- monoclinic AlIn$_4$Ir$_4$B [#12]: SCAN (remark: doubtful: it includes the strain energy of another functional's geometry) enthalpy of formation -0.38 eV/atom
- GeSn2C3 [P3m1]: PBEsol enthalpy of formation 0.69 eV/atom
- trigonal TiTaSi$_2$C$_4$ [#156]: r²SCAN enthalpy of formation -0.20 eV/atom
- tetragonal Ge$_2$C$_3$ [#119]: TM enthalpy of formation 0.60 eV/atom
- CuScSe2 [P4/mmm]: PET-OMat-S (machine-learned potential) enthalpy of formation -0.94 eV/atom
- rhombohedral GaZr$_2$N [#160]: LAK (remark: doubtful: it includes the strain energy of another functional's geometry) enthalpy of formation -1.17 eV/atom
- RbKAgAs [P21/m]: HSE06 enthalpy of formation -0.43 eV/atom
- trigonal Hg$_3$Cd$_3$S$_2$Se$_4$ [#156]: AM05 enthalpy of formation -0.38 eV/atom
- L21 InCu$_2$Zr: PET-OMAD-S (machine-learned potential) enthalpy of formation -0.27 eV/atom
- tetragonal SnGaMg$_5$ [#123]: OFR2 enthalpy of formation -0.13 eV/atom
- trigonal ordered Al$_{0.25}$Ga$_{0.75}$OF [#156]: r2SCAN+D3(BJ) enthalpy of formation -2.65 eV/atom
- tetragonal Ta$_2$CO [#123]: r2SCAN+rVV10 enthalpy of formation -0.94 eV/atom